Calculations on CsRbHOF (space group Cm) with SCAN0 yield a calculated band gap of 5.75 eV. Calculations on CdAlSiN3 (space group P21, no. 4) (+1.5% isotropic strain within the (100) plane) with hybrid DFT (HSE06) yield a calculated band gap of 3.21 eV. Calculations on Y3AsBi2 (space group P-3m1, no. 164) with hybrid DFT (HSE06) yield a calculated band gap of 0.00 eV. With hybrid DFT (HSE06), we obtain for LiBeAs (space group P4/nmm, no. 129) a calculated band gap of 1.63 eV. Calculations on ordered RbAgSe0.5Te0.5 (space group P-6m2, no. 187) (-1% isotropic strain within the (10-10) plane) with vdW-DF3-opt2 yield a calculated band gap of 0.00 eV. With DFT (LDA), we obtain for RbSrMg4 (space group F-43m) (on the lattice of BaSrMg4) a calculated band gap of 0.00 eV. Calculations on Li2TeSeO6F2 (space group Cm, no. 8) with DFT (PBEsol) yield a calculated band gap of 2.86 eV. With HSE06+D3, we obtain for CuC4N3 (space group Ima2, no. 46) (at the lattice parameters of AgC4N3) a calculated band gap of 4.46 eV.